r²SCAN predicts that Pt8Ge [I4/mmm, no. 139] has a D(EF) with spin-orbit interaction of 1.00 per eV per atom. r²SCAN predicts that Sr2CaPd6Pt3 [R-3m, no. 166] has a D(EF) with spin-orbit interaction of 0.80 per eV per atom. r²SCAN predicts that Ba3Ag4Au4 [Immm] has a D(EF) with spin-orbit interaction of 0.31 per eV per atom. r²SCAN gives Hf2ZnAl [Amm2, no. 38] a D(EF) with spin-orbit interaction of 0.59 per eV per atom and a cohesive energy per atom with spin-orbit coupling (SOC) of 4.62 eV per atom. r²SCAN predicts that Hf2Co5GaB2 [P4/mbm, no. 127] has a D(EF) with spin-orbit interaction of 0.35 per eV per atom. r²SCAN predicts that K3SrAm2O6 [C2/m] has a D(EF) with spin-orbit interaction of 0.11 per eV per atom. r²SCAN predicts that CaPt2Si2 [I4/mmm] has a D(EF) with spin-orbit interaction of 0.48 per eV per atom and a cohesive energy per atom with spin-orbit coupling (SOC) of 5.28 eV per atom. r2SCAN+rVV10 predicts that Rb4RhSbBr12 [P4/mmm, no. 123] has a D(EF) with spin-orbit interaction of 0.29 per eV per atom. r²SCAN predicts that CaPt2As2 [P4/nmm, no. 129] has a D(EF) with spin-orbit interaction of 0.52 per eV per atom. r²SCAN predicts that CuTa2O6 [P42/mnm] has a D(EF) with spin-orbit interaction of 0.11 per eV per atom and a cohesive energy per atom with spin-orbit coupling (SOC) of 6.53 eV per atom. r²SCAN gives Hf4PtGa3 [Pmm2, no. 25] a D(EF) with spin-orbit interaction of 0.50 per eV per atom. r²SCAN predicts that Nb6SnSb [Amm2, no. 38] has a D(EF) with spin-orbit interaction of 0.54 per eV per atom.